First-principles data

According to HSE06 hybrid DFT, HfTiN2(11-20) (R-3m) (4.6 Å slab) (remark: doubtful: it includes the strain energy of another functional's geometry) has a surface formation energy of 3.03 J m⁻².
According to r2SCAN+D3(BJ)-ATM, ScAuSn(10-10) (P6_3mc) (15.7 Å slab) has a surface formation energy of 1.60 J m⁻².
At the SevenNet-0 (machine-learned potential) level, the (100) surface of Co5Cu2 (Immm) (3.7 Å film) shows a surface formation energy of 2.29 J m⁻².
According to PET-OMat-S (machine-learned potential), Ca4PbTe5(110) (I4/mmm) (9.5 Å slab) has a surface formation energy of 0.27 J m⁻².
At the r2SCAN+rVV10 level, NaCdAs(001) (Pnma) (8.0 Å slab) (remark: doubtful: it includes the strain energy of another functional's geometry) shows a surface formation energy of 0.61 J m⁻².
According to PET-OMat-S (machine-learned potential), Ag3Zn3Al(0001) (P6_3/m) (4.4 Å slab) has a surface formation energy of 0.63 J m⁻².
According to WC, SrSnS2(100) (Pmn2_1) (4.1 Å slab) (remark: doubtful: it includes the strain energy of another functional's geometry) has a surface formation energy of 0.52 J m⁻².
According to DFT (PBEsol), Sc4SiPS2(100) (I-4m2) (13.1 Å slab) has a surface formation energy of 0.82 J m⁻².
At the HSE06 hybrid DFT level, Nb5CrMn4(110) (P4/mmm) (8.6 Å slab) (remark: doubtful: it includes the strain energy of another functional's geometry) shows a surface formation energy of 1.33 J m⁻².
At the PET-OMat-S (machine-learned potential) level, the (11-20) surface of Sc4Au2AgGa (R-3m) (7.1 Å film) shows a surface formation energy of 1.05 J m⁻².
According to DFT-LDA, the (11-20) surface of In4P3Sb (R3m) (8.5 Å film) (remark: doubtful: it includes the strain energy of another functional's geometry) has a surface formation energy of 0.61 J m⁻².
According to r2SCAN meta-GGA, Hg2Zn2S3Se(010) (Cm) (8.0 Å slab) has a surface formation energy of 0.28 J m⁻².